Computed values

Formula; Symmetry; Method; Result
CrHfTaO6 (chromium hafnium tantalum oxide); P4_2nm; r²SCAN+U; sizes of spin moments (with spin-orbit coupling, Cr) 2.45 μB
Mn2Pd6Au intermetallic; Fmmm; r2SCAN meta-GGA; sizes of spin moments (with spin-orbit coupling, Mn) 4.16 μB
K4NpO5 (potassium neptunium oxide); P-1; r2SCAN meta-GGA; sizes of spin moments (with spin-orbit coupling, Np) 0.93 μB
UZr2Se6 (uranium zirconium selenide); P-31m; r²SCAN+rVV10; sizes of spin moments (with spin-orbit coupling, U) 1.75 μB
CsTlPuO4 (cesium thallium plutonium oxide); Imma; r2SCAN meta-GGA; sizes of spin moments (with spin-orbit coupling, Pu) 1.77 μB
Bi2CmO4Cl; P4/mmm; r2SCAN meta-GGA; sizes of spin moments (with spin-orbit coupling, Cm) 6.30 μB
Rb2NpSi3O9; P6_3/m; r²SCAN+U; sizes of spin moments (with spin-orbit coupling, Np) 2.50 μB
Ba4Cr2WMoO12; R-3m; r²SCAN+U; "sizes of spin moments (with spin-orbit coupling, Cr) 2.34 μB; sizes of spin moments (with spin-orbit coupling, Mo) 1.07 μB"
MnSn2SbSe5; Cmc2_1; r²SCAN+rVV10; sizes of spin moments (with spin-orbit coupling, Mn) 3.76 μB
KHg2FeCl8; P-1; r²SCAN+U+rVV10; sizes of spin moments (with spin-orbit coupling, Fe) 4.04 μB
UHfTe4 (uranium hafnium telluride); P2/m; r²SCAN+rVV10; sizes of spin moments (with spin-orbit coupling, U) 2.04 μB
K2FeGeTe4; I-42m; r²SCAN+rVV10; "sizes of spin moments (with spin-orbit coupling, Fe) 3.42 μB; net spin moment (with spin-orbit coupling) 3.99 μB per formula unit"
Gd2IrAl4Ge2; I4/mmm; r2SCAN meta-GGA; sizes of spin moments (with spin-orbit coupling, Gd) 7.10 μB
Ti2Co2IrPtZn2; P-4m2; r2SCAN meta-GGA; sizes of spin moments (with spin-orbit coupling, Co) 1.41 μB
Ba2CuNpS5; Cmc21; r²SCAN+rVV10; "sizes of spin moments (with spin-orbit coupling, Cu) 0.17 μB; sizes of spin moments (with spin-orbit coupling, Np) 2.39 μB"
CsCuMn2I8; P-3; r²SCAN+U+rVV10; "sizes of spin moments (with spin-orbit coupling, Cu) 0.38 μB; sizes of spin moments (with spin-orbit coupling, Mn) 4.42 μB; net spin moment (with spin-orbit coupling) 8.16 μB per formula unit"
FeI2Cl2; Cmmm; r²SCAN+U+rVV10; "sizes of spin moments (with spin-orbit coupling, Fe) 3.83 μB; sizes of spin moments (with spin-orbit coupling, I) 0.16 μB; sizes of spin moments (with spin-orbit coupling, Cl) 0.17 μB"
KMgPuCl6 (potassium magnesium plutonium chloride); P-31c; r²SCAN+rVV10; "sizes of spin moments (with spin-orbit coupling, Pu) 4.55 μB; net spin moment (with spin-orbit coupling) 4.86 μB per formula unit"
CuAuF5 (copper gold fluoride); P-1; r2SCAN meta-GGA; sizes of spin moments (with spin-orbit coupling, Cu) 0.75 μB
La2Co2Sn intermetallic; C2/c; r2SCAN meta-GGA; sizes of spin moments (with spin-orbit coupling, Co) 1.59 μB
NpSbSe4; C2/m; r²SCAN+rVV10; sizes of spin moments (with spin-orbit coupling, Np) 2.83 μB
CsLi2UCl6 (cesium lithium uranium chloride); C2/c; r²SCAN+U; "sizes of spin moments (with spin-orbit coupling, U) 2.59 μB; net spin moment (with spin-orbit coupling) 2.90 μB per formula unit"
Tl5UTe4 (thallium uranium telluride); C2/m; r²SCAN+rVV10; sizes of spin moments (with spin-orbit coupling, U) 2.42 μB
Tl2Cu2PuSe4 (thallium copper plutonium selenide); C2/m; r²SCAN+rVV10; sizes of spin moments (with spin-orbit coupling, Pu) 4.11 μB